Calculated properties

At the r2SCAN level, a neutral Sc vacancy (next to 1 Sb and 5 Te) in Sc4SbTe3 [Cmmm] (32-atom cell) shows a mean radial displacement of the defect's first coordination shell (positive outward) of -0.026 Å and a maximum host-atom displacement Δr_max of 0.055 Å.